DFT results

When Ca on Al's site next to Li on Al's site in wurtzite AlN [P63mc] is calculated with r²SCAN, the metastable (0/-1) charge transition level above the VBM is 0.75 eV and the metastable (-1/-2) charge transition level above the VBM is 1.15 eV.
We ran HSE on S_O–Sc_Hf in monoclinic HfO2 [P21/c] (remark: a level of S_O–Sc_Hf may be missing) and found that its metastable (+4/+3) charge transition level above the VBM is 0.71 eV, its metastable (+4/+3) charge transition level below the CBM is 4.97 eV, its metastable (+3/+2) charge transition level above the VBM is 2.13 eV, its metastable (+3/+2) charge transition level below the CBM is 3.56 eV, its metastable (+2/+1) charge transition level above the VBM is 1.27 eV and its metastable (+2/+1) charge transition level below the CBM is 4.42 eV.
We ran r²SCAN on F_O–N_O in monoclinic O2Zr and found that its metastable (+4/+3) charge transition level above the VBM is 0.37 eV, its metastable (+3/+2) charge transition level above the VBM is 1.03 eV, its metastable (+2/+1) charge transition level above the VBM is 0.92 eV and its metastable (+1/0) charge transition level above the VBM is 0.68 eV.
We ran HSE on a vacancy of C next to interstitial H in 3C-SiC [F-43m] and found that its metastable (+2/+1) charge transition level above the VBM is 0.81 eV and its metastable (+2/+1) charge transition level below the CBM is 1.42 eV.
When As_N–N_i in GaN is calculated with r²SCAN, the metastable (+2/+1) charge transition level above the VBM is 0.67 eV.
When F_O–P_Si in HfO4Si [I41/amd] is calculated with r²SCAN, the metastable (+2/+1) charge transition level above the VBM is 3.48 eV, the metastable (+1/0) charge transition level above the VBM is 2.51 eV, the metastable (0/-1) charge transition level above the VBM is 6.01 eV, the metastable (-1/-2) charge transition level above the VBM is 4.71 eV, the metastable (-2/-3) charge transition level above the VBM is 5.93 eV and the metastable (-3/-4) charge transition level above the VBM is 4.77 eV.
We ran r²SCAN on Na_Zn–H_i in cubic SZn and found that its metastable (-1/-2) charge transition level above the VBM is 1.53 eV.
When Al_In–C_O in cubic In2O3 is calculated with PBE0, the metastable (+3/+2) charge transition level above the VBM is 1.88 eV.
We ran r²SCAN on F_O–N_O in monoclinic Ga2O3 (remark: F_O–N_O(+4) may not be converged) and found that its metastable (+4/+3) charge transition level above the VBM is 0.08 eV.
When Mg on Hf's site next to a vacancy of O in HfZrO4 [Pc] (an ordered alloy) is calculated with HSE (remark: the host may rearrange around Mg_Hf–v_O(+2); a lower state of Mg_Hf–v_O(+2) may be missing), the metastable (+2/+1) charge transition level above the VBM is 1.32 eV and the metastable (+2/+1) charge transition level below the CBM is 4.26 eV.
We ran HSE on Al_Si–H_i in zircon (O4SiZr) and found that its metastable (0/-1) charge transition level above the VBM is 6.12 eV, its metastable (0/-1) charge transition level below the CBM is 0.33 eV, its metastable (-1/-2) charge transition level above the VBM is 4.26 eV and its metastable (-1/-2) charge transition level below the CBM is 2.19 eV.
We ran HSE on O_N–v_N in sinoite (N2OSi2) and found that its metastable (+2/+1) charge transition level above the VBM is 2.09 eV, its metastable (+2/+1) charge transition level below the CBM is 4.52 eV, its metastable (+1/0) charge transition level above the VBM is 1.85 eV and its metastable (+1/0) charge transition level below the CBM is 4.76 eV.
We ran HSE on Al_Zn–Al_Zn in TeZn and found that its metastable (+2/+1) charge transition level above the VBM is 2.17 eV, its metastable (+2/+1) charge transition level below the CBM is 0.07 eV, its metastable (+1/0) charge transition level above the VBM is 1.31 eV and its metastable (+1/0) charge transition level below the CBM is 0.93 eV.
We ran PBE0 on Ge on Si's site next to Ge on Si's site in alpha-quartz SiO2 [P3221] (remark: Ge_Si–Ge_Si(-2) has rearranged away from the named sites; some electrons of Ge_Si–Ge_Si(-2) may be the host's own; the host may rearrange around Ge_Si–Ge_Si(-2)) and found that its metastable (-1/-2) charge transition level above the VBM is 7.39 eV.
When C_As–v_As in AlAs is calculated with HSE, the metastable (-1/-2) charge transition level above the VBM is 1.68 eV and the metastable (-1/-2) charge transition level below the CBM is 0.41 eV.
When Zr on La's site next to a vacancy of La in hexagonal La2O3 [P-3m1] is calculated with HSE, the metastable (-1/-2) charge transition level above the VBM is 1.05 eV and the metastable (-1/-2) charge transition level below the CBM is 4.26 eV.